{"compound": "BNO₄", "space_group": "P2₁, No. 4", "system": "(101) face", "method": "r2SCAN+rVV10", "remark": "perhaps lowered by a distortion", "E_surf [J m-2]": 0.12}
{"compound": "Mn₅BeB₂", "space_group": "I4/mcm, No. 140", "system": "(213) face", "method": "r2SCAN", "E_surf [J m-2]": 2.44}
{"compound": "TcNi2B2", "space_group": "Pmmn", "system": "(013) surface, no spin", "method": "r2SCAN", "E_surf [J m-2]": 2.57}
{"compound": "NbV2C2Se2", "space_group": "P-3m1", "system": "(0001) surface", "method": "r2SCAN", "E_surf [J m-2]": 0.05}
{"compound": "HfCo₃", "space_group": "R-3m, No. 166", "system": "(01-12) face", "method": "r2SCAN", "E_surf [J m-2]": 2.37}
{"compound": "Y₂VMnC₃", "space_group": "C2/m, No. 12", "system": "(10-1) face", "method": "r2SCAN", "E_surf [J m-2]": 1.88}
{"compound": "Mg₂SiO₄", "space_group": "Cmmm, No. 65", "system": "(201) face", "method": "r2SCAN", "E_surf [J m-2]": 0.82}
{"compound": "Co₃Ga", "space_group": "P4/mmm, No. 123", "system": "(110) face", "method": "r2SCAN", "E_surf [J m-2]": 1.79}
{"compound": "CsBaBi", "space_group": "F-43m, No. 216", "system": "(110) face", "method": "r2SCAN+rVV10", "E_surf [J m-2]": 0.28}
{"compound": "Sc3HfH8", "space_group": "R-3m", "system": "(0001) surface", "method": "r2SCAN", "E_surf [J m-2]": 0.98}
{"compound": "Hf₂ZrTaFe₈", "space_group": "P3m1, No. 156", "system": "(10-12) face", "method": "r2SCAN", "E_surf [J m-2]": 2.71}
{"compound": "Ti₂VGa", "space_group": "Cmcm, No. 63", "system": "(110) face", "method": "r2SCAN", "E_surf [J m-2]": 1.90}
{"compound": "Os2TaAl", "space_group": "Fm-3m", "system": "(111) surface", "method": "r2SCAN", "E_surf [J m-2]": 3.75}
{"compound": "Mo₃Mn", "space_group": "P4/mmm, No. 123", "system": "(101) face", "method": "r2SCAN", "E_surf [J m-2]": 2.84}
{"compound": "KNaW₂O₆", "space_group": "P4/mmm, No. 123", "system": "(101) face", "method": "r2SCAN", "E_surf [J m-2]": 1.33}
{"compound": "Nb2VSe9", "space_group": "P21/m", "system": "(100) surface", "method": "r2SCAN+rVV10", "E_surf [J m-2]": 0.36}